Computed values

compound	case	theory	remark	O vacancy filling energy relative to ½F$_2$ (q = 0 empty, q = +1 filled, E$_F$ at the CBM, negative if exothermic) [eV]	O vacancy filling energy relative to ½F$_2$ (q = +2 empty, q = +1 filled, E$_F$ at the CBM, negative if exothermic) [eV]
F occupying the oxygen site in a-InGaZnO$_4$ cooled from the melt at 270 K/ps	O site originally coordinated by Ga (1.88 Å), two In (2.08 and 2.36 Å) and Zn (2.28 Å)	HSE06 (relaxed in HSE06)	a learned potential made the glass; not checked against measurements; one site in one model	-3.75	-4.33